Simulation summary

- La2Pd12Si7(3-2-11) surface (P-3, no. 147): DFT (r2SCAN) WF 4.21 eV
- Ti2Fe4GeSb (P4/mmm): DFT (r2SCAN) mean atomic volume 13.2 Å³/atom
- MnAlSiPS3 (P3m1, no. 156): hybrid DFT (HSE06) calculated direct band gap 2.02 eV
- Sr2AgCdSnBi(0001) surface (P3m1, no. 156): DFT (r2SCAN) surface energy 0.58 J m-2
- β-CrPO4 (Cmcm, no. 63): r2SCAN+U shear modulus G 88 GPa, E 217 GPa
- YMgZnAlSe5 (P3m1, no. 156): optB86b-vdW magnetization M 0.00 μ_B/atom
- Fe8Ni (P63/mmc, no. 194): DFT (r2SCAN) ρ 7.86 g/cc, E_compound − E_competing phases 95 meV atom⁻¹, cohesion energy 4.61 eV atom⁻¹, density of states at the Fermi energy 0.55 per eV per atom
- FrK2As (Fm-3m, no. 225): DFT (PBEsol) calculated energy gap 0.56 eV
- GdCu3O3 (Im-3, no. 204): DFT (r2SCAN) ρ 6.89 g/cc, E_compound − E_competing phases 72 meV atom⁻¹, cohesion energy 5.05 eV atom⁻¹
- LaCu3Sb2 (C2/m), no spin: r2SCAN+rVV10 mean atomic volume 20.1 Å³/atom
- B2 CoAl (Pm-3m), double counting: fixed, bands: r2scan, kelvin: 600: r2SCAN+DMFT at 600 K with a fixed double counting, paramagnetic paramagnetic DMFT band gap 0.0 eV, DMFT mass enhancement 1.37, Sommerfeld coefficient γ per formula unit from DMFT 1.8 mJ/(mol K²), largest dynamically screened local magnetic moment along a single axis in the paramagnetic phase (DMFT) 0.13 μ_B, maximum instantaneous local moment along a single axis (DMFT) 1.28 μ_B; vs measured: CoAl (Pm-3m): band gap 0 eV (metallic, no gap)
- Cu5MoO4 (P-1, no. 2): DFT (r2SCAN) ρ 7.04 g/cc, E_compound − E_competing phases 33 meV atom⁻¹, cohesion energy 4.60 eV atom⁻¹, density of states at the Fermi energy 0.15 per eV per atom
- Mo2CoNiPt3 (I4mm, no. 107): DFT (r2SCAN) (remark: the magnetic order is undecided) magnetization M 0.46 μ_B/atom
- Tm5ZrMnCo9Si2 (P3m1, no. 156): PBEsol+DMFT at 600 K with a fixed double counting, paramagnetic (remark: 4f levels left out; 4f moments left out) paramagnetic DMFT band gap 0.0 eV, instantaneous local moment from dynamical mean-field theory 2.87 μ_B, long-time μ_loc (DMFT) 2.28 μ_B
- Re3OsN (P-6m2, no. 187): DFT (r2SCAN) ρ 20.14 g/cc, E_compound − E_competing phases 27 meV atom⁻¹, cohesion energy 7.18 eV atom⁻¹, density of states at the Fermi energy 0.43 per eV per atom
- Fe9(OH)27·5H2O (P1): r2SCAN+U ρ 2.76 g/cc, E_compound − E_competing phases 47 meV atom⁻¹